Pt5PdGe2Si (Amm2), at 3 GPa by DFT-PBEsol => mean density of states in a window of roughly ±0.2 eV centred on EF 0.216 states/eV per atom
potarite (PdHg) by DFT-PBE => mean density of states in a window of roughly ±0.2 eV centred on EF 0.282 states/eV per atom, Fermi velocity averaged over the Fermi surface 9.360 10⁵ m/s